Simulation summary

DFT (PBE) gives TiO2 (space group Fd-3m) (-2.25% biaxial strain in the (110) plane) a conduction-band effective mass of 0.91 m_0. Measurements on unstrained TiO2 (anatase, I41/amd) find an electron mass of 1 m_e (single crystal). DFT (PBEsol) predicts that ordered W₀.₅Mo₀.₅O₃ (space group P4cc, No. 103) (remark: doubtful) has a conduction-band effective mass of 0.24 m_0. RPBE+D3 gives lithium thiophosphate (space group I4̄2m, No. 121) ([110] axis strained uniaxially by -2%) (remark: doubtful) a conduction-band effective mass of 1.15 m_0. optB88-vdW predicts that defect chalcopyrite zinc gallium selenide (space group I4̄, No. 82) has a conduction-band effective mass of 0.12 m_0.